Calculated properties

Crystal  System  Theory  Remark  E(adsorbed products) − E(separated reactants) [eV]  Reaction energy from the separated reactants to the separated products [eV]
Mo(110) (clean surface)  reaction [C6H5N]H* + SiH2(NEt2)2 → [C6H5N]SiH2(NEt2)* + HNEt2 (SiH2(NEt2)2 = bis(diethylamino)silane) at a full inhibitor layer of aniline (bound by aniline → C6H6N* + ½ H2; 2.6 per nm²), lateral cell area: 1.54 nm²  rev-vdW-DF2//r²SCAN+rVV10  not checked against measurements  -0.14  0.10